Computed values

- ordered Hf0.5Ti0.5B2 [P6/mmm]: r²SCAN cell volume per atom 9 Å³/atom
- Ag8As [I4/mmm]: r²SCAN compression modulus 101 GPa